Calculated properties

Within LDA, a parallel-stacked SnS2 (top)/GaSe (bottom) bilayer in the AbbA CaB configuration (site order bottom to top, uppercase = anion, coherently strained layers) (remark: not checked against measurements) is found to have an energy relative to AbbA BcA stacking of 10.44 meV per unit cell, an interlayer spacing between the facing atomic planes of 2.957 Å, an electrostatic potential step (vacuum above minus below) of -61.1 mV, an interlayer shear mode of rigid layers of 16.9 cm-1 and an interlayer breathing mode of rigid layers of 28.8 cm-1. a parallel bilayer of CdI2-type PbCl2 on InSe in AbbA AbC stacking (site order bottom to top, uppercase = anion, coherently strained layers) was studied in HSE06-D3(BJ) on r2SCAN+rVV10 geometries (remark: not checked against measurements; sensitive to the layer spacing, which this method didn't relax), where its energy relative to AbbA BcA stacking equals 103.60 meV per unit cell. a parallel bilayer of CdBr2 on InSe in AbbA AbC stacking (site order bottom to top, uppercase = anion, coherently strained layers) was studied in LDA (remark: not checked against measurements), where its energy relative to AbbA BcA stacking equals 60.88 meV per unit cell, its interlayer spacing between the facing atomic planes equals 3.718 Å and its electrostatic potential step (vacuum above minus below) equals 28.7 mV. Within HSE06-D3(BJ) on r2SCAN+rVV10 geometries, a parallel bilayer of SnSe2 on GaSe midway between AbbA BcA and AbbA CaB stacking (site order bottom to top, uppercase = anion, coherently strained layers) (remark: not checked against measurements; sensitive to the layer spacing, which this method didn't relax) is found to have an energy relative to AbbA BcA stacking of 24.88 meV per unit cell.